Simulation summary

Formula & Space group & Case & Method & Remark & Result \\
\hline
rhombohedral AlP₃ (aluminum phosphide) & #166 & (10-11)-oriented surface, slab thickness = 10.2 Å & r²SCAN+rVV10 & - & electron affinity 3.86 eV \\
orthorhombic O₄SiSr₂ & #70 & (001)-oriented surface, slab thickness = 16.1 Å & HSE & - & mean NN distance 1.873 Å; slab thickness between the outermost nuclei 14.45 Å; shortest nearest-neighbor distance 1.632 Å \\
orthorhombic intermetallic HfTiAu₈Zn₆ & #65 & - & MACE-MPA-0 (machine-learned potential) & - & elastic Debye temperature θD 169.7 K \\
orthorhombic AlGa₃P₂Sb₂ & #38 & neutral P monovacancy (V_P) (next to 4 Ga), 32-atom host supercell & r²SCAN+SOC & - & computed E_LUMO − E_HOMO 0.000 eV \\
monoclinic AsSn₃Te₂ & #12 & (001)-oriented surface, slab thickness = 13.1 Å & HISS+SOC & doubtful: it includes the strain energy of another functional's geometry & surface energy σ 0.15 J/m2 \\
tetragonal intermetallic ZrPt₆Al & #123 & - & optPBE-vdW & - & DOS near EF (about ±0.4 eV) 0.449 states/eV per atom \\
monoclinic Ta₂V₂C₃ (tantalum vanadium carbide) & #12 & (001)-oriented surface, slab thickness = 5.0 Å & r²SCAN & - & DOS near EF (about ±0.2 eV) 0.497 states/eV per atom \\
orthorhombic In₆AlSb₇ (indium aluminum antimonide) & #44 & neutral Al interstitial (Alᵢ), 28-atom host supercell & r²SCAN & - & computed E_LUMO − E_HOMO 0.000 eV \\
AsSiTe₂Ti₂ & - & neutral Te monovacancy (V_Te) in a sheet, 24-atom cell, μi = μi(pure element) & PET-OMAD-S (machine-learned potential) & - & E_f 2.49 eV \\
monoclinic ordered GeS₀.₃₇₅Te₀.₆₂₅ & #6 & neutral interstitial H (Hᵢ), 32-atom host supercell & GGA-PBEsol & - & computed E_LUMO − E_HOMO 0.000 eV \\
trigonal Pt₃Se₇TeZr & #156 & S substitutional on Se (S_Se) (site 7 of 7), on 1 of 21 sublattice sites & GFN1-xTB (tight binding) & doubtful: it relaxed to a cell whose proportions differ from the given one's by over 8% & DOS near EF (about ±0.4 eV) 0.656 states/eV per atom \\
tetragonal intermetallic TaVMn₂Co₄ & #123 & - & GGA-PBEsol & - & magnetization M 1.43 μB/atom \\
tetragonal Ba₂TiMoO₆ (barium titanium molybdenum oxide) & #139 & N substitutional on O (N_O), on 1 of 18 sublattice sites & r²SCAN+rVV10 & - & DOS near EF (about ±0.4 eV) 0.316 states/eV per atom \\
tetragonal intermetallic CaAg₂Zn₂ & #139 & - & PET-MAD-S 1.6 (machine-learned potential) & - & bulk modulus K 58 GPa \\
Heusler InPd₂Ti & - & (110)-oriented surface, slab thickness = 9.0 Å & GGA-PBEsol & - & vacuum work function 4.31 eV \\
hexagonal Au₂Sb (gold antimonide) & #194 & Sn substitutional on Sb (Sn_Sb), on 1 of 8 sublattice sites & GGA-PBEsol & - & substitution energy E_sub -0.40 eV \\
orthorhombic RuFeSi (ruthenium iron silicide) & #63 & (100)-oriented surface, slab thickness = 7.6 Å & LDA & doubtful: it includes the strain energy of another functional's geometry & surface energy σ 2.87 J/m2 \\
Ag3Cu7 & P4mm & (110) surface, 5.8 Å film & GGA-PBEsol & - & surface energy σ 1.47 J/m2 \\
rhombohedral Ge₄S₂SeTe & #160 & (11-20)-oriented surface, slab thickness = 9.8 Å & GGA-PBEsol & - & ionization energy 4.74 eV \\
chalcopyrite-type CuN₂P & - & Te substitutional on Cu (Te_Cu), on 1 of 8 sublattice sites & GGA-PBEsol & doubtful & total magnetic moment per cell 0.141 μ_B; highest spin moment of any atom 0.023 μ_B \\
Ga5P3As2 & Cm & (010) surface, 5.9 Å film & HSE & - & mean NN distance 2.363 Å; slab thickness between the outermost nuclei 4.480 Å; shortest nearest-neighbor distance 2.322 Å \\
Ba₂MgF₆ (barium magnesium fluoride) & - & film, in (100) orientation,, thickness t ≈ 8 Å (ordered-cell indices), Cl substitution at the outermost F sites & HISS & - & computed Eg^dir 6.995 eV \\
monoclinic intermetallic IrRhAl₄ & #12 & (010)-oriented surface, slab thickness = 5.4 Å & r²SCAN & - & mean NN distance 2.575 Å; slab thickness between the outermost nuclei 3.519 Å; shortest nearest-neighbor distance 2.500 Å \\
Ag3Zn3In & P63/m & neutral Ag vacancy, 28-atom cell, from the pure elements & MACE-MPA-0 (machine-learned potential) & - & E_f 0.37 eV \\